Calculated properties

Within r²SCAN with HSE06 band edges, a B-on-In substitution in bixbyite indium sesquioxide (on the 24d site with 6 O neighbours at a mean 2.19 Å) (remark: a charge may not be stable; an unsure finite-size correction; the carriers may be the host's own; the host's gap may be too narrow; the carriers probably lie mostly on the host's atoms) is found to have a (3+/4+) CTL above the VBM of 0.20 eV and a (3+/4+) CTL below the CBM of 2.40 eV.